Simulation summary

When the gas-phase reaction Cu(allyl)2 → Cu(allyl) + allyl is calculated with r2SCAN-D4//PBE0-D3(BJ) (remark: not checked against measurements), the bond-breaking enthalpy at 298 K is 174.3 kJ/mol.

We ran CCSD(T)//PBE0-D3(BJ) on the gas-phase reaction MoCl4(NCMe)2 → MoCl3(NCMe)2 + Cl (NCMe: acetonitrile) (remark: a ground state's spin is unsure) and found that its bond-breaking enthalpy at 298 K is 273.0 kJ/mol.

We ran ωB97M-V//PBE0-D3(BJ) on the gas-phase reaction Mg(acac)2(thf) → Mg(acac)2 + THF (acac: acetylacetonato, thf: tetrahydrofuran) (remark: not checked against measurements) and found that its bond-breaking enthalpy at 298 K is 56.8 kJ/mol, its ΔG_rxn at 298 K and 1 bar is 8 kJ/mol, its ΔG_rxn at 500 K and 1 bar is -27 kJ/mol and its ΔG_rxn at 700 K and 1 bar is -61 kJ/mol.

We ran r2SCAN-D4//PBE0-D3(BJ) on the gas-phase reaction Pt(CO)3(PH3) → Pt(CO)3 + PH3 (remark: not checked against measurements) and found that its bond-breaking enthalpy at 298 K is 68.2 kJ/mol.